Formula & Symmetry & Method & Volume per atom [Å³/atom] \\
\hline
Ac2Al9 & Cmcm & r²SCAN & 22 \\
KHf3TaSb2S12 & P2 & r²SCAN & 29 \\
TlAgO2 & R-3m & r²SCAN & 16 \\
TiVSb4 & P2/m & r²SCAN & 25 \\